DFT results

MS1 gives Ga3AlRh8Fe2Ag2 [I4/mmm] (remark: doubtful: it includes the strain energy of another functional's geometry) a ΔE_mix vs. P4/mmm AgFeRh4Al2 and P4/mmm AgFeRh4Ga2 of -3.282 meV atom⁻¹.